Within r²SCAN, Cu5Zn4Ga in C2/m, no. 12 is found to have a volume of 12.6 Å³ per atom.
BaHfN2 in P4/nmm, no. 129 was studied in r²SCAN, where its energy of formation equals -1.58 eV per atom.
YRu2P2 in I4/mmm, no. 139 was studied in phonons alone in r2SCAN, at 300 K, where its mean free path of electrons at 300 K in r2SCAN equals 8.7 nm.
CICl3 in R3m, no. 160 was studied in rev-vdW-DF2, where its volume equals 30.9 Å³ per atom.
Ca3Au5 in P-62m (wavelength: 633, thickness: 10) was studied in PBEsol, from the optical spectrum, where its plasma energy of the free electrons equals 5.02 eV.
Within HSE, Na3SbSe3 in P2_13, no. 198 is found to have a theoretical band gap of 2.71 eV.
Within r²SCAN, Nd8Ti8O19Se9 in Pm, no. 6 is found to have an energy of formation of -2.98 eV per atom.
Within HSE, Ba2ZnBr3Cl3 in P3, no. 143 is found to have a theoretical least direct gap of 4.71 eV.